DFT results

r²SCAN+rVV10 gives ZrPtSe2Te2 (Cm) a formation energy of -0.83 eV atom⁻¹.